Calculated properties

Q: What does DFT-r2SCAN give for Nb2Te [P4/nmm]?
A: The r2SCAN logarithmically averaged phonon energy ħω_log is 12.5 meV, the clean-limit London penetration depth (r2SCAN) is 121 nm, the clean-limit coherence length (r2SCAN) is 14 nm, the relative width of the superconducting gap distribution on the Fermi surface (r2SCAN functional) is 53 % and the r2SCAN-calculated λ × mean-squared phonon energy is 272 meV².

Task: estimate the DFT-r2SCAN result for antiperovskite La3AlN.
Answer: r2SCAN logarithmically averaged phonon energy ħω_log 13.5 meV, clean-limit London penetration depth (r2SCAN) 71 nm, clean-limit coherence length (r2SCAN) 3490 nm and r2SCAN-calculated λ × mean-squared phonon energy 137 meV²